PuInRb<sub>2</sub>Cl<sub>6</sub> (P2<sub>1</sub>/c) was studied in r²SCAN+U, where its ΔE<sub>f</sub> equals -2.1 eV atom⁻¹.